Calculated properties

CsNbWO₆ (Imma) | PBEsol | length of lattice vector a: 7.305 Å | length of lattice vector b: 7.375 Å | lattice parameter c: 10.41 Å | theoretical density: 5.990 g/cm³ | mean nearest-neighbour distance: 2.060 Å
Ge2Si (P-3m1) | PBE | length of lattice vector a: 3.996 Å | lattice parameter c: 9.787 Å | theoretical density: 4.255 g/cm³ | mean nearest-neighbour distance: 2.427 Å